Benchmark for YGe2 (I41/amd)

Lattice constant c
- calculated, r2SCAN meta-GGA: 16.48 Å
- measured: 13.669 Å (ThSi2 type, powder X-ray diffraction)

Lattice constant a
- calculated, r2SCAN meta-GGA: 3.968 Å
- measured: 4.06 Å (ThSi2 type)
- measured: 4.064 Å (ThSi2 type, powder X-ray diffraction)

Band gap
- calculated, BLYP: 0.00 eV
- calculated, SCAN+rVV10: 0.00 eV
- calculated, r²SCAN+SOC: 0.00 eV
- calculated, r2SCAN meta-GGA: 0.00 eV
- calculated, GAM: 0.00 eV
- calculated, DFT-LDA: 0.00 eV
- calculated, mBEEF: 0.00 eV
- calculated, HSE12s: 0.00 eV
- calculated, HSE06 hybrid DFT: 0.00 eV
- calculated, WC: 0.00 eV
- calculated, DFT (PBEsol): 0.00 eV
- measured: 0 eV (Cc (tetragonal), a metal, no gap)